First-principles data

gas-phase dissociation CrO2(OEt)2⁺ → CrO(OEt)2 + O⁺ by ωB97M-V//ωB97X-D3(BJ) (remark: not checked against measurements; the double hybrid and the other functionals disagree; the ion is at best metastable) => D(0 K) 8.09 eV
reaction MoCp2Cl2(g) + 10/3 O3(g) → Mo(s) + Cl2(g) + 10 CO(g) + 5 H2(g) by optB88-vdW//rev-vdW-DF2 (remark: this method missed its lab check, putting depositions too far uphill) => electronic contribution to the reaction energy -11.02 eV, Gibbs reaction energy at 200 °C, all gases at 1 bar each -20.72 eV, Gibbs reaction energy at 300 °C, all gases at 1 bar each -22.45 eV, Gibbs reaction energy at 400 °C, all gases at 1 bar each -24.18 eV
borophosphosilicate glass (Si28B6P4O75, B:P:Si = 3:2:14), reaction Si-O + CH3OH → Si-OCH3 + H-O of one molecule with one Si-O bond, for cleavage of one 1.64 Å bond chosen for its low final-state energy, with attack on Si bound to 4 O and the leaving-group O joining 1 P and 1 Si at 137° by r²SCAN+rVV10 (remark: not checked against measurements; the glass is a bond-switching model) => encounter complex energy relative to the infinitely separated molecule and glass -0.65 eV
surface-hydroxylated α-Al2O3(0001) with bridge-bonded OH at an areal density of 15.3 nm⁻², gain peak (mostly the antisymmetric C-H stretch of CH3 bonded to C) in the infrared difference spectrum (after less before, reacting groups only, field normal to the surface, 20 cm-1 line width) of the step O-H* + Si(nPr)Cl3 → O-Si(nPr)Cl2* + HCl, 1.4 nm² per periodic cell by r²SCAN+rVV10 (remark: not checked against measurements; the product may have lower forms) => per-cell gain in infrared absorption intensity, given as that of one equally tall line 11 km/mol
α-cristobalite SiO2(101) with 4.9 single silanols per nm², band of the antisymmetric Hf-Cl stretch of Cl bonded to Hf (one mode per cell) at the reacting site before the step O-HfCl3* + tBuOH → O-HfCl2(OtBu)* + HCl (earlier: HfCl4 binds at O-H and loses Cl as HCl), 1.6 nm² cell by r²SCAN+rVV10 (remark: such values missed their lab check in r2SCAN+rVV10; less sure, as it couples to atoms that were held) => ν̃_harm 356 cm-1, harmonic frequency with H replaced by D 353 cm-1
cubic zinc-blende AlN with 12.5% of the cations substituted by Li and 12.5% by Ta, stress-free, Al36Li6Ta6N48 SQS supercell, one configuration by HSE06 on r²SCAN+rVV10 geometries (remark: this method missed its lab check) => computed VBM–CBM gap (counting any defect levels) 1.7 eV
the aqueous cleavage of the Sc-O bond of ScCl2(H2O)-OSc(OH)2(H2O) (a cluster model of Sc2O3) by water, 3 further explicit waters, in pure water, hydrolysis by ωB97M-V/SMD//B3LYP-D4 (remark: this method missed its lab check; the change with temperature is unreliable; the metal has fewer neighbors than in many solids, so may react far more easily than its film; the metal may hold too few waters; ωB97M-V's barriers on metals are below measured ones; forms with a further bridge, which can be much lower, were left out) => free energy of activation ΔG_act (80 °C, max. rise from reactants or any prior minimum) 62.3 kJ mol⁻¹, log10 of the Eyring rate constant per bond (s⁻¹) in pure water at 80 °C 3.7, free energy of activation ΔG_act (160 °C, max. rise from reactants or any prior minimum) 65.3 kJ mol⁻¹, log10 of the Eyring rate constant per bond (s⁻¹) in pure water at 160 °C 5.1
reaction Al(Me-amd)Cl* → AlCl* + Me-amd* on Al-terminated Ni2Al3(10-11), Me-amd: N,N'-dimethylacetamidinate by RPBE//rev-vdW-DF2 (remark: this method puts whole depositions too far uphill) => reaction energy with each species adsorbed separately -0.53 eV
baddeleyite (ZrO2), arsenic dopant on a zirconium site (AsZr), spin state with total moment 1 μB for defect charge 0 and 0 μB for defect charge -1 by r²SCAN + one-dimensional multiphonon theory with HSE06 coupling (remark: one charge is never the lowest (negative U); the host also self-traps holes; from an extrapolated curve; other routes probably dominate; near or past the s-wave limit, so it only shows fast capture; such values missed their lab check badly, and real capture can be far faster) => hole capture cross section by direct multiphonon emission at 300 K for the defect in charge state -1 4.1e-14 cm²
interfacial In at coincident Cu(111)/w-AlN(0001) (Al-terminated), 1 solute per 0.72 nm², 13:9 surface unit cell match, twist angle 13.9°, AlN strain -2.2% and -2.2% by r2SCAN (remark: not checked against measurements; an idealized interface, with no sites tried inside the AlN; the conductor would break within itself first; includes a transfer of charge that parted faces wouldn't have) => free-surface segregation energy of a substitutional solute in bulk copper, segregated to the AlN fracture surface (negative if bound) -0.69 eV
the aqueous cleavage of the Si-N bond of Si(NHSiH3)2(NH2)-NHSiH3 (a cluster model of silicon nitride) by HF with H3PO4, 3 further explicit waters, etchant at 1 mol/L, its parts already together, associative path by ωB97M-V/SMD//B3LYP-D4 (remark: this method missed its lab check; the change with temperature is unreliable; ωB97M-V's Si-N barriers are far below those from measured etch rates) => free energy of activation ΔG_act (80 °C, max. rise from reactants or any prior minimum) 34.3 kJ mol⁻¹, lg(k/s⁻¹) per bond from Eyring theory at 80 °C and c(preassociated etchant) = 1 mol/L 7.8, free energy of activation ΔG_act (160 °C, max. rise from reactants or any prior minimum) 52.1 kJ mol⁻¹, lg(k/s⁻¹) per bond from Eyring theory at 160 °C and c(preassociated etchant) = 1 mol/L 6.7
reactant complex of the gas-phase abstraction MoH2(EtCp)2 + OH → MoH(EtCp)2 + H2O, doublet state by ωB97X-D3(BJ) => r_Mo–H (bond cleaved in the reaction) 1.67 angstrom, Mo-H Mayer bond order (bond broken by the reaction) 0.85, O–H distance (bond formed in the reaction) 2.28 angstrom, Mayer bond order for the oxygen–hydrogen bond established in the course of the reaction 0.02
amorphous In-Ga-O with In:Ga = 1:5, Ga atom (with a share of the trapped electrons; neighbours O at 1.93, 1.96 and 2.00 Å; nearest metal Ga at 2.62 Å; 1.3 Å from the defect) at an O vacancy (charge 0; the missing O was bonded to 1 In and 2 Ga; nearest metals Ga at 1.3 Å, Ga at 1.4 Å, In at 2.6 Å, Ga at 3.3 Å and In at 3.7 Å) by r²SCAN ΔSCF (remark: not checked against measurements; a learned potential made the glass) => Ga 2p chemical shift in binding energy, referenced to the average of all Ga sites in the defect-free film -0.25 eV
Sb2Te3, recoil event initiated on the tellurium sublattice, tetradymite structure, 6 bonded Sb neighbours, 140-atom simulation cell, 0 K, lattice from r2SCAN+rVV10, PKA velocity along [0.61 -1 0.39 -0.08], misaligned 37° from the nearest bond direction, straight-line closest approach 1.6 Å to the Te atom 4.0 Å downstream, single MD trajectory after a 20.6 eV recoil by r²SCAN molecular dynamics => PKA displacement at t = 884.64 fs 2.10 angstrom, PKA displacement at t = 1319.64 fs 0.40 angstrom
AlOs (Pm-3m), tin diffusion by exchange with a vacancy, substitutional on the Al site, paired with an Al vacancy, chemical potentials limited by the elemental phases or spontaneous vacancy formation, competing compounds neglected by PBEsol on r²SCAN geometries (remark: the same calculation in r2SCAN missed its lab check; an upper bound; diffusion in real samples may be far faster) => activation energy for diffusion including vacancy formation in the osmium-rich limit 5.93 eV, activation energy for diffusion including vacancy formation in the aluminum-rich limit 6.63 eV
(0001) surface of β-Si3N4 bearing 6.0 NH2 and 6.0 NH per square nanometer, band of the rock of CH2 bonded to C and N (mixed with the rock of CH3 bonded to C; one mode per cell) at the reacting site after the step N-H* + Hf(NEtMe)4 → N-Hf(NEtMe)3* + HNEtMe, 1.5 nm² per periodic cell by PBEsol (remark: not checked against measurements; the product may have lower forms; rough, from few k-points) => per-cell infrared absorption intensity summed over x and y in the surface plane 0.1 km/mol
the CsCl-type RhAl(110) / 7 atomic planes of N-terminated rock-salt TaN(111) / CsCl-type RhAl(110) junction, listed from the bottom up, matched at 8:12:8 surface cells, strained by up to 2.9%, each crystal's close-packed rows turned from the last one's by 7° then 7° by r2SCAN (remark: an idealized interface; a layer is distorted or partly rebuilt) => interface distance d_int between TaN and the bottom RhAl 3.02 angstrom, d_min(Al-N) between the bottom RhAl and the TaN 3.17 angstrom, d_min(Rh-N) between the bottom RhAl and the TaN 3.25 angstrom
gaseous MoBr2(CO)2, name: dibromodicarbonylmolybdenum by G0W0@ωB97X-D3(BJ)//ωB97X-D3(BJ) (remark: not checked against measurements) => electron binding energy of occupied level 13, numbered downward from the highest with degenerate levels taken together 16.2 eV, electron binding energy of occupied level 14, numbered downward from the highest with degenerate levels taken together 16.7 eV, electron binding energy of occupied level 15, numbered downward from the highest with degenerate levels taken together 19.4 eV, electron binding energy of occupied level 16, numbered downward from the highest with degenerate levels taken together 19.7 eV, electron binding energy of occupied level 17, numbered downward from the highest with degenerate levels taken together 23.8 eV, electron binding energy of occupied level 18, numbered downward from the highest with degenerate levels taken together 35.4 eV
MoOCl4* dissociation to MoCl4* + O* over Si-precovered, Si-terminated tetragonal MoSi2(112) (16.9 adatoms/nm²), slab cell with a surface area of 1.24 nm² by rev-vdW-DF2 (remark: this method missed its lab check on clean surfaces' barriers; the layer has a lower arrangement that the search missed; the surface itself rearranges; counts from the reactant's rearranged layer; only an estimate, as no saddle converged; the clean surface's value is doubtful) => ΔΔE_TS (covered − clean, each vs. gas phase) 0.01 eV
MoP (P-6m2), beryllium diffusion by exchange with a vacancy, substituting for Mo, as a complex with a vacant Mo site by RPBE on r²SCAN geometries (remark: the same calculation in r2SCAN missed its lab check; a structure wasn't relaxed in its final electronic state; an upper bound) => activation energy of diffusion at a fixed vacancy concentration 3.44 eV
Ta2N (P-3m1), freestanding [0001]-oriented nanowire, 0.46 nm in diameter,, 6 atoms per unit cell, composition Ta4N2 by r2SCAN (remark: this method missed its lab check on elements' work functions; magnetic here, unlike the bulk, perhaps spuriously) => work function 3.23 eV
the reaction Zr(MeCp)2* + H* → Zr(MeCp)* + MeCpH* on Al-terminated D023-ZrAl3(110), MeCpH: 1-methylcyclopentadiene by optB88-vdW//rev-vdW-DF2 (remark: the same calculation in rev-vdW-DF2 missed its lab check; the saddle is only one stage's, and another may be higher; DFT didn't follow the whole path; an earlier saddle may be higher) => E_act vs. separately adsorbed reactants 0.77 eV
m-ZrO2 (space group P21/c) with substitutional La at 6.25% and Sc at 6.25% of cation sites plus charge-compensating vacancies at 3.12% of O sites, stress-free, Zr28La2Sc2O62 SQS supercell, one configuration by PBEsol => mean static relative permittivity at constant strain 20.9, smallest principal static relative permittivity, strain-clamped 18.0, middle principal static relative permittivity at fixed strain 21.5, largest eigenvalue of the static dielectric tensor at fixed strain 23.3
B diffusion along the coincidence interface of Ru(0001) with β-Si3N4(0001), matched at 25:3 surface cells, rotated by 30°, Si3N4 strained by 2.6% and 2.6% by r2SCAN (remark: this method missed its lab check; an idealized interface) => energy of substitutional B relative to the lowest-energy B configuration there 1.10 eV, relative energy of interstitial B, referenced to the most stable B state there 0.00 eV